Simulation summary

Calculations on the reaction aniline → NHPh* + H* (by N-H scission, opening one of the surface's Si-O bonds) on amorphous SiO2 with 4.1 OH per nm² (1.45 nm² cell) with r2SCAN+rVV10 (remark: one patch of a glass that a learned potential made; the slab has a lower form) yield a transition-state Bader charge of the reacting Si atom of 3.29 e, a transition-state Bader charge of the reacting O atom of -1.58 e, a transition-state Bader charge of the reacting N atom of -1.42 e and a transition-state Bader charge of the reacting H atom of 0.54 e.